compound; space group; method; result
tetragonal VPrO4; I41/amd, #141; Boltzmann equation in r2SCAN; "wave-like tunneling fraction of the lattice thermal conductivity at room temperature from the Boltzmann transport equation with r2SCAN 3 %; r²SCAN-calculated mean κ_ph at room temperature 9.3 W/m·K; max/min LTC anisotropy at room temperature (DFT-r2SCAN + BTE) 1.36; smallest principal value of the lattice thermal conductivity tensor at room temperature from the Boltzmann transport equation with r²SCAN 8.30 W/m·K; average phonon linewidth-to-frequency ratio at room temperature from the Boltzmann transport equation with r2SCAN 1.9 %"
LaPdGe2; Cmcm; r2SCAN; net magnetic moment μ 0.0 Bohr magnetons per atom